Calculated properties

## Y2Al2Se (R-3m), on the lattice of Y2Ga2Se
r²SCAN+SOC results
calculated E_gap: 0.00 eV

## AgIn2AsSe2 (I-4m2)
HSE06 hybrid DFT results
calculated E_gap: 0.57 eV

## In2Ga2AlAs5 (R3m), on the lattice of In2Ga2AlP5
HSE06 hybrid DFT results
calculated E_gap: 1.30 eV

## cubic CdS (#216), +1.5% shear strain between [110] and [001]
r²SCANh results
calculated E_gap: 2.08 eV
observed: unstrained CdS (zincblende, F-43m): band gap 2.4 eV (300 K, direct)

## Ti5Ag3 (P-4m2)
DFT (PBEsol) results
calculated E_gap: 0.00 eV

## intermetallic VTaNbIr (#216)
mBEEF results
calculated E_gap: 0.00 eV

## intermetallic MnAl (#221)
M06-SX results
calculated E_gap: 0.00 eV

## delafossite AgGaO2 (#166)
PBEsol+D3(BJ) results
calculated E_gap: 0.63 eV
observed: band gap 2.38 eV (α, delafossite)

## Be3Zn2Se2Te3 (R3m)
HSE06 hybrid DFT results
calculated E_gap: 1.99 eV

## CdPbS2 (R3m), on the lattice of CdHgS2
DD-r²SCANH results
calculated E_gap: 1.75 eV

## intermetallic Ti3Cu2 (#139), at 2 GPa
HSE03 results
calculated E_gap: 0.00 eV

## ScPSe (#139)
HSE06 hybrid DFT results
calculated E_gap: 0.00 eV